Computed values

formula, system, method, remark, quadrupole coupling C_Q of ¹⁷O [MHz]
low-density amorphous InGaZnO4 (5.24 g/cm³), "O atom (bonded to 1 In and 2 Ga; to 1 In, 2 Ga and 1 Zn without the defect; 3.62 Å from the defect) at an O vacancy holding one H (charge +1; as H on metal; the missing O was bonded to 2 In and 2 Zn; nearest metals Zn at 1.7 Å, In at 2.3 Å, Zn at 2.4 Å, In at 2.8 Å and Zn at 4.3 Å)", HSE06 on r²SCAN geometries, such values missed their lab check; a learned potential made the glass; includes a lasting rearrangement of the glass, 4.07